r2SCAN predicts that monoclinic Ag1 Se5 (C2) has a heat of formation of 0.01 eV atom⁻¹. r2SCAN predicts that Zr6NiTe2 (P-62m) has a heat of formation of -0.66 eV atom⁻¹. r2SCAN+U gives trigonal Co1 Cs1 O8 Se2 (P3̄) a heat of formation of -1.10 eV atom⁻¹. HSE06 predicts that tetragonal B2 O7 Si1 Sr2 (P4̄2₁m) has a heat of formation of -2.88 eV atom⁻¹.